Calculated properties

Task: estimate the DFT-PBEsol result for the (0001) surface of Li3Ga2 [R-3m] (9.2 Å film).
Answer: work function φ 4.23 eV

Q: What does DFT-PBEsol give for a (001) slab of KSbS$_{2}$ [C2/c, no. 15] (5.8 Å thick)?
A: The ionization potential (IP) is 4.86 eV.

Q: What does optB88-vdW give for the neutral Si vacancy in HfSiSe [P4/nmm, no. 129] (24-atom cell, μ$_{i}$ = μ$_{i}$(pure element)) (remark: doubtful: it includes the strain energy of another functional's geometry)?
A: The formation energy is 2.06 eV.

Q: What does DFT-PBEsol give for a (001) slab of Cd$_{2}$As$_{3}$I [C2/c, no. 15] (11.7 Å thick)?
A: The ionization potential (IP) is 4.86 eV.

Task: estimate the DFT-PBEsol result for a two-dimensional (2D) nanosheet of HfZrS$_{2}$Te$_{2}$.
Answer: work function φ 5.11 eV

Task: estimate the LAK result for Au substituting for Ni (site 5 of 5) in Fe3Co4Ni5 [Pm] (20% Au).
Answer: DOS near E$_{F}$ (about ±0.4 eV) 0.547 states/eV per atom, spin polarisation in the vicinity of the Fermi level -51.70 %, net spin magnetisation per cell 18.54 Bohr magnetons and highest spin magnetic moment among all atomic sites 3.113 Bohr magnetons

Q: What does PET-MAD-S 1.6 (machine-learned potential) give for a neutral Si vacancy in SrAl2Si2 [P-3m1] (30-atom cell, from the pure elements)?
A: The formation energy is 2.07 eV.

Task: estimate the WC result for PdSe2 [Pa-3].
Answer: DOS near E$_{F}$ (about ±0.4 eV) 0.577 states/eV per atom

Task: estimate the HSE03 result for a two-dimensional (2D) nanosheet of Sb$_{2}$Se$_{2}$Te [R3m, no. 160] (N = 3 layers) (remark: doubtful).
Answer: ionization potential (IP) 4.36 eV

Task: estimate the DFT-r2SCAN result for Cd at the In position (next to 4 As) in In$_{2}$Ga$_{3}$As$_{4}$Sb [R3m, no. 160] (16.7% Cd doping).
Answer: lattice parameter along the a axis 4.190 Å, cell length c 51.53 Å, average nearest-neighbor distance at the 4-coordinate dopant site 2.604 Å and per-atom volume change ΔV/V$_{0}$ -0.535 %

Task: estimate the MACE-MPA-0 (machine-learned potential) result for a (010) slab of ordered Ta$_{0.25}$Nb$_{0.75}$O$_{2}$ [Cmmm, no. 65] (10.4 Å thick).
Answer: γ$_{surf}$ 0.95 J/m²

Q: What does DFT-r2SCAN give for B at the Zn position in Mg$_{2}$CdZnO$_{4}$ [Pmm2, no. 25] (1-in-4 replacement)?
A: The energy of substitution is 0.96 eV.

Task: estimate the DFT-PBEsol result for the (100) surface of alpha-cristobalite SiO2 [P41212] (7.6 Å film).
Answer: ionization potential (IP) 8.04 eV
When SiO2 (amorphous) is measured, the ionisation energy is 9.4 eV.

Task: estimate the MACE-MPA-0 (machine-learned potential) result for a (010) slab of Li$_{2}$CuO$_{2}$ [Immm, no. 71] (3.7 Å thick).
Answer: γ$_{surf}$ 0.67 J/m²

Task: estimate the DFT-PBEsol result for Al at the Fe position in FeCo$_{2}$Ni [P4/mmm, no. 123] (12.5% Al doping).
Answer: lattice parameter along the a axis 3.472 Å, cell length c 3.514 Å, average nearest-neighbor distance at the 12-coordinate dopant site 2.490 Å and per-atom volume change ΔV/V$_{0}$ 0.227 %

Q: What does MACE-MPA-0 (machine-learned potential) give for a (010) slab of Cs$_{2}$AuCuO$_{2}$ [C2/m, no. 12] (11.6 Å thick)?
A: The γ$_{surf}$ is 0.19 J/m².